Computed values

Compound & Space group & Functional & VRH shear modulus G [GPa] & Modulus of elasticity (Hill average) [GPa] & c$_{11}$ [GPa] & c$_{12}$ [GPa] & c$_{13}$ [GPa] & c$_{33}$ [GPa] \\
\hline
Cd$_2$PbZnSe$_4$ & I-42m & PET-OMAD-S+D3(BJ) (machine-learned potential) & 4.75 & 13.81 & 64.14 & 48.38 & 44.66 & 46.99 \\